r2SCAN gives a Ga atom (bonded to 4 O; 3.76 Å from the defect) at an O vacancy holding two H (charge +2; as one H on metal and a hydroxyl; the missing O was bonded to 1 In and 3 Zn; nearest metals Zn at 1.9 Å, In at 1.9 Å, Zn at 2.0 Å, Zn at 3.1 Å and Zn at 3.2 Å) in low-density amorphous InGaZnO4 (4.75 g/cm³) (remark: such values missed their lab check; a learned potential made the glass) a C_Q(⁷¹Ga) of -7.7 MHz and an asymmetry η_Q of the quadrupole coupling tensor of 0.74.